First-principles data

formula & symmetry & theory & result \\
\hline
orthorhombic Zn$_2$NCl & Pna2$_1$ & rev-vdW-DF2 & volume 17.1 Å³ per atom \\
monoclinic Fe$_8$Si$_3$O$_{16}$ & Cm & r2SCAN+U & largest atomic moment 3.85 μB; magnetisation 0.33 T; lead of parallel spins over the best other order -84 meV per magnetic atom \\